First-principles data

We ran DFT-LDA on Ta$_{2}$Mo$_{4}$B$_{3}$C (Amm2) and found that its electronic DOS in a window of about ±0.4 eV centered on the Fermi energy is 0.539 states/eV per atom.
We ran HSE06 hybrid DFT on In substituting for Ge (next to 3 Ir and 6 Mg) in MgIrGe (P-62m) (1 in 9) and found that its electronic DOS in a window of about ±0.4 eV centered on the Fermi energy is 0.238 states/eV per atom.